Computed values

formula  symmetry  system  functional  remark  result
Si  -  B<sub>Si</sub>–Ni<sub>i</sub>, charge 0, spin 1/2, about Cs symmetry, nucleus: Si with 4 Si at 2.36 to 2.40 Å and 1 Ni at 2.77 Å, 2.77 Å from the atom with the most spin  PBEsol on HSE06 geometries  another electronic state than HSE06's  Voronoi spin population of the atom 0.008 electrons
m-HfO<sub>2</sub>  -  Sc<sub>Hf</sub>–Ta<sub>Hf</sub>, charge +1, spin 1/2, about C1 symmetry, nucleus: Ta with 7 O at 1.94 to 2.23 Å, part of the defect, 5.35 Å from the atom with the most spin  HSE06 hybrid DFT  -  Voronoi spin population of the atom 0.000 electrons
zinc-blende SiGe  -  Se<sub>Si</sub> defect, an ordered alloy, charge +1, spin 1/2, about Td symmetry, nucleus: Ge with 4 Si at 2.40 Å, 3.93 Å from the atom with the most spin, mean of 12 alike  HSE06 hybrid DFT  -  Voronoi spin population of the atom 0.003 electrons; s contribution to the site's PAW-sphere spin magnetisation 0.001 electrons
ZnO  -  Ag<sub>Zn</sub>–Li<sub>i</sub>, charge +1, spin 1/2, about Cs symmetry, nucleus: Ag with 4 O at 2.03 to 2.38 Å and 1 Li at 2.60 Å, part of the defect and with the most spin  DD-PBE0 on HSE06 geometries  -  Voronoi spin population of the atom 0.411 electrons
HfZrO<sub>4</sub>  Pc, No. 7  Al<sub>Zr</sub>–Ta<sub>Hf</sub>, polar orthorhombic phase, Hf and Zr in alternate (001) planes, charge +1, spin 1/2, about C1 symmetry, nucleus: Hf with 7 O at 2.01 to 2.32 Å, 2.32 Å from the atom with the most spin  HSE06 hybrid DFT  a lower, rearranged state exists  Voronoi spin population of the atom -0.007 electrons; atomic d spin population ρ<sub>d</sub> (PAW sphere) -0.006 electrons
zinc-blende GaAs  F-43m  Se on As's site next to interstitial H, charge +1, spin 1/2, about C3v symmetry, nucleus: Ga with 4 As at 2.44 to 2.45 Å, 6.82 Å from the atom with the most spin, mean of 3 alike  PBEsol on HSE06 geometries  this charge is never the stable one  Voronoi spin population of the atom 0.014 electrons
h-BN  -  B<sub>N</sub>–C<sub>N</sub>, at the measured lattice, charge 0, spin 1/2, about C1 symmetry, nucleus: N with 3 B at 1.47 to 1.48 Å, 2.76 Å from the atom with the most spin  r2SCAN on HSE06 geometries  -  Voronoi spin population of the atom 0.018 electrons
alpha-quartz SiO<sub>2</sub>  -  S<sub>O</sub>–Cu<sub>i</sub>, charge 0, spin 1/2, about C1 symmetry, nucleus: Si with 3 O at 1.63 to 1.66 Å, 1 Cu at 2.26 Å and 1 S at 2.42 Å, 2.26 Å from the atom with the most spin  DD-PBE0 on HSE06 geometries  this charge is never the stable one  Voronoi spin population of the atom 0.222 electrons
baddeleyite (ZrO<sub>2</sub>)  -  C<sub>O</sub>–Cl<sub>O</sub>, charge -2, spin 1/2, on the O site with 4 Zr at a mean 2.21 Å and the O site with 3 Zr at a mean 2.09 Å, about C1 symmetry, nucleus: Zr with 7 O at 2.02 to 2.31 Å, 3.27 Å from the atom with the most spin  DD-PBE0 on HSE06 geometries  -  Voronoi spin population of the atom 0.021 electrons
C  Fd-3m, No. 227  Si<sub>C</sub>–V<sub>C</sub>, charge 0, spin 1, about D3d symmetry, nucleus: Si with 6 C at 1.98 to 1.99 Å, part of the defect, 1.98 Å from the atom with the most spin  DD-PBE0 on HSE06 geometries  -  Voronoi spin population of the atom 0.037 electrons
beta-Si3N4  P63/m  interstitial Rh, charge -2, spin 1/2, about C3h symmetry, nucleus: Si with 4 N at 1.72 to 1.74 Å, 6.05 Å from the atom with the most spin, mean of 6 alike  PBEsol on HSE06 geometries  this charge is never the stable one  Voronoi spin population of the atom 0.001 electrons
rutile TiO2  P42/mnm  Tc on Ti's site, charge -2, spin 3/2, about Cs symmetry, nucleus: Ti with 6 O at 1.87 to 2.02 Å, 3.56 Å from the atom with the most spin  DD-PBE0 on HSE06 geometries  this charge is never the stable one  Voronoi spin population of the atom 0.141 electrons
hexagonal La<sub>2</sub>O<sub>3</sub>  P-3m1, No. 164  Y<sub>La</sub>–V<sub>O</sub>, charge -1, spin 1/2, on the O site with 6 La at a mean 2.73 Å, about C1 symmetry, nucleus: La with 7 O at 2.35 to 2.83 Å, 3.84 Å from the atom with the most spin  HSE06 hybrid DFT  this charge is never the stable one; the defect's images may have set the spin's place  Voronoi spin population of the atom 0.069 electrons; p-orbital spin population in the atom's PAW sphere 0.002 electrons; atomic d spin population ρ<sub>d</sub> (PAW sphere) 0.030 electrons; f-orbital spin population in the atom's PAW sphere 0.008 electrons
rutile SnO<sub>2</sub>  -  Zn<sub>Sn</sub> defect, charge -1, spin 1/2, about Cs symmetry, nucleus: Sn with 6 O at 1.99 to 2.16 Å, 2.16 Å from the atom with the most spin  DD-PBE0 on HSE06 geometries  -  Voronoi spin population of the atom -0.006 electrons
AlN  -  Zr<sub>Al</sub>–V<sub>Al</sub>, charge -1, spin 1/2, about C1 symmetry, nucleus: Al with 4 N at 1.86 to 1.89 Å, 1.89 Å from the atom with the most spin  r2SCAN on HSE06 geometries  -  Voronoi spin population of the atom 0.000 electrons
GaP  -  O<sub>P</sub>–Te<sub>P</sub>, charge +1, spin 1/2, about C1 symmetry, nucleus: P with 4 Ga at 2.32 to 2.37 Å, 2.37 Å from the atom with the most spin  r2SCAN on HSE06 geometries  this charge is never the stable one  Voronoi spin population of the atom 0.056 electrons
α-quartz GeO<sub>2</sub>  -  Hf<sub>Ge</sub>–Si<sub>Ge</sub>, charge +1, spin 1/2, about C1 symmetry, nucleus: Hf with 4 O at 1.90 to 2.10 Å, part of the defect, 2.1 Å from the atom with the most spin  PBEsol on HSE06 geometries  HSE06, which gave the structure, may spread the hole too far  Voronoi spin population of the atom -0.012 electrons
zircon-type ZrSiO<sub>4</sub>  -  F<sub>O</sub>–P<sub>Si</sub>, charge -1, spin 1/2, about C1 symmetry, nucleus: Zr with 1 F at 2.10 Å and 7 O at 2.17 to 2.33 Å, 3.47 Å from the atom with the most spin  HSE06 hybrid DFT  this charge is never the stable one  Voronoi spin population of the atom 0.253 electrons; s contribution to the site's PAW-sphere spin magnetisation 0.021 electrons; atomic d spin population ρ<sub>d</sub> (PAW sphere) 0.184 electrons; f-orbital spin population in the atom's PAW sphere 0.001 electrons
GaN  -  Be<sub>Ga</sub>–Zn<sub>Ga</sub>, charge -1, spin 1/2, about C1 symmetry, nucleus: Ga with 4 N at 1.95 to 1.97 Å, 4.59 Å from the atom with the most spin  DD-PBE0 on HSE06 geometries  -  Voronoi spin population of the atom 0.006 electrons
4H-SiC  -  Cl<sub>C</sub>–N<sub>C</sub>, 4H polytype, charge +1, spin 1/2, on the hexagonal site of C and the hexagonal site of C, about C1 symmetry, nucleus: Si with 3 C at 1.83 Å, 1 Cl at 2.43 Å and 2 Si at 2.64 Å, with the most spin  HSE06 hybrid DFT  -  Voronoi spin population of the atom 0.309 electrons; s contribution to the site's PAW-sphere spin magnetisation 0.013 electrons; p-orbital spin population in the atom's PAW sphere 0.129 electrons; atomic d spin population ρ<sub>d</sub> (PAW sphere) 0.015 electrons
InP  -  In<sub>P</sub> defect, charge +3, spin 1/2, about Cs symmetry, nucleus: In with 4 P at 2.54 to 2.57 Å, 6.52 Å from the atom with the most spin, mean of 2 alike  r2SCAN on HSE06 geometries  this charge is never the stable one  Voronoi spin population of the atom 0.008 electrons
cubic Y<sub>2</sub>O<sub>3</sub>  -  Ca<sub>Y</sub>–Zr<sub>Y</sub>, charge -1, spin 1/2, on the Y site with 6 O at a mean 2.28 Å and the Y site with 6 O at a mean 2.28 Å, about C1 symmetry, nucleus: Zr with 6 O at 2.14 to 2.29 Å, part of the defect and with the most spin  HSE06 hybrid DFT  -  Voronoi spin population of the atom 0.232 electrons; s contribution to the site's PAW-sphere spin magnetisation 0.018 electrons; p-orbital spin population in the atom's PAW sphere 0.004 electrons; atomic d spin population ρ<sub>d</sub> (PAW sphere) 0.111 electrons; f-orbital spin population in the atom's PAW sphere 0.001 electrons
HfSiO4  I41/amd  B on Si's site next to Si on Hf's site, charge 0, spin 1/2, about C1 symmetry, nucleus: Si with 4 O at 1.59 to 1.66 Å, 3.13 Å from the atom with the most spin  HSE06 hybrid DFT  a lower, rearranged state exists  Voronoi spin population of the atom 0.005 electrons; s contribution to the site's PAW-sphere spin magnetisation -0.001 electrons; p-orbital spin population in the atom's PAW sphere -0.001 electrons; atomic d spin population ρ<sub>d</sub> (PAW sphere) 0.005 electrons
tetragonal SrTiO<sub>3</sub>  -  Mn<sub>Ti</sub> defect, charge -2, spin 5/2, about Ci symmetry, nucleus: Ti with 6 O at 1.81 to 2.03 Å, 3.88 Å from the atom with the most spin, mean of 4 alike  DD-PBE0 on HSE06 geometries  some of the distortion may be the host's own  Voronoi spin population of the atom 0.036 electrons